Calculated properties

Ag2CdSiSe3S (space group Cm) | HSEsol | net magnetization 0.00 Bohr magnetons per atom
B35C2N35 (space group Pmm2, No. 25) | HSE06+D3 | net magnetization 0.00 Bohr magnetons per atom
SrLa6Al2ThN6 (space group Amm2, No. 38) | r2SCAN | net magnetization 0.00 Bohr magnetons per atom
InAlN2 (space group Pna21) | r2SCAN | net magnetization 0.00 Bohr magnetons per atom
Ni3In2Sb (space group P3m1) | LDA | net magnetization 0.00 Bohr magnetons per atom
Cu2MgGeO4 (space group Pc, No. 7) | r2SCAN | net magnetization 0.00 Bohr magnetons per atom
Mg2HfTe4 (space group Cmmm) | r²SCAN+rVV10 | net magnetization 0.00 Bohr magnetons per atom
BaAl2O(BO3)2 (space group R32, No. 155) | r2SCAN | net magnetization 0.00 Bohr magnetons per atom
Ta4C3As2 (space group P-3m1) | r2SCAN | net magnetization 0.00 Bohr magnetons per atom
Zr2Fe3Ni (space group P-43m, No. 215) | r2SCAN | net magnetization 0.86 Bohr magnetons per atom
Ta4Bi (space group I4/mmm, No. 139) | r²SCAN+rVV10 | net magnetization 0.00 Bohr magnetons per atom
LiBiO3 (space group Pnna, No. 52) | r²SCAN+U | net magnetization 0.00 Bohr magnetons per atom